First-principles data

According to r2SCAN, a sheet of Janus PtSSe (P3m1) (2 layers) (remark: doubtful) has a conduction band minimum below the vacuum level of 5.49 eV. According to RPBE, InAlPSb(112̄0) surface (R3m) (6.3 Å thick) has a conduction band minimum below the vacuum level of 4.58 eV.